First-principles data

r2SCAN+rVV10 gives rhombohedral Ga$_{2}$HgS$_{2}$ [R-3m, rhombohedral] a K$_{0}$ of 30 GPa. DFT (r2SCAN) gives cubic Nb$_{3}$TiSr$_{4}$O$_{12}$ [Im-3m, cubic] a K$_{0}$ of 188 GPa. DFT (r2SCAN) predicts that monoclinic HgTe$_{3}$ [C2, monoclinic] has a K$_{0}$ of 16 GPa. DFT (r2SCAN) gives orthorhombic ReTi$_{2}$Si$_{6}$ [C222, orthorhombic] a K$_{0}$ of 182 GPa. DFT (r2SCAN) gives bismutocolumbite (NbBiO$_{4}$) a K$_{0}$ of 88 GPa. r2SCAN+rVV10 gives cubic RbGe [P-43n, cubic] a K$_{0}$ of 17 GPa. DFT (r2SCAN) predicts that Ag2ZnO2 [C2/c] has a K$_{0}$ of 67 GPa. r2SCAN+U predicts that monoclinic V$_{4}$Nb$_{5}$O$_{12}$ [Pm, monoclinic] has a K$_{0}$ of 142 GPa. DFT (r2SCAN) predicts that hexagonal TaAl$_{3}$Ga$_{2}$SrO$_{11}$ [P6$_{3}$mc, hexagonal] has a K$_{0}$ of 164 GPa. r2SCAN+rVV10 gives orthorhombic ErSi [Pnma, orthorhombic] a K$_{0}$ of 102 GPa. DFT (PBEsol) predicts that rhombohedral Zn$_{4}$Pr$_{2}$AsSe$_{3}$S$_{2}$ [R3m, rhombohedral] has a K$_{0}$ of 70 GPa. DFT (r2SCAN) predicts that rhombohedral Cu$_{2}$PdNiLi$_{4}$H$_{12}$ [R-3m, rhombohedral] has a K$_{0}$ of 81 GPa. DFT (r2SCAN) predicts that chalcopyrite AgAlS2 [I-42d] has a K$_{0}$ of 70 GPa. DFT (r2SCAN) predicts that rhombohedral Zn$_{3}$Mn$_{3}$GeReN$_{8}$ [R3m, rhombohedral] has a K$_{0}$ of 142 GPa. r2SCAN+U gives HfVO4 [P21/c] a K$_{0}$ of 121 GPa. DFT (r2SCAN) predicts that orthorhombic Ga$_{4}$PbGe$_{3}$Sb$_{4}$O$_{24}$ [Pmm2, orthorhombic] has a K$_{0}$ of 215 GPa.